Calculated properties

r2SCAN with HSE06 band edges gives BaZn<sub>2</sub>Si<sub>2</sub>O<sub>7</sub> (Cmcm) (remark: only lower bounds) a p-type doping limit above the VBM of 1.35 eV and an n-type doping limit below the CBM of 0.39 eV.
r2SCAN with HSE06 band edges predicts that melilite-type Ba<sub>2</sub>MgGe<sub>2</sub>O<sub>7</sub> (remark: only lower bounds) has a p-type doping limit above the VBM of 1.75 eV and an n-type doping limit below the CBM of 0.28 eV.
r2SCAN with HSE06 band edges predicts that Sr<sub>3</sub>Ga<sub>2</sub>P<sub>4</sub> (C2/c) has a p-type doping limit above the VBM of -0.19 eV and an n-type doping limit below the CBM of 0.10 eV.
r2SCAN with HSE06 band edges predicts that ordered MgSe<sub>0.5</sub>S<sub>0.5</sub> (P3m1) has a p-type doping limit above the VBM of 0.33 eV and an n-type doping limit below the CBM of -0.57 eV.
r2SCAN with HSE06 band edges predicts that alpha-Ga2O3 (R-3c) has a p-type doping limit above the VBM of 1.11 eV and an n-type doping limit below the CBM of -0.35 eV.
r2SCAN with HSE06 band edges gives chalcopyrite ZnSiP<sub>2</sub> (I-42d) a p-type doping limit above the VBM of -0.07 eV and an n-type doping limit below the CBM of -0.07 eV.
r2SCAN with HSE06 band edges gives orthorhombic CaH<sub>2</sub> a p-type doping limit above the VBM of 2.02 eV and an n-type doping limit below the CBM of -0.17 eV.
r2SCAN with HSE06 band edges predicts that InSiP<sub>3</sub> (Pnma) has a p-type doping limit above the VBM of -0.79 eV and an n-type doping limit below the CBM of -0.19 eV.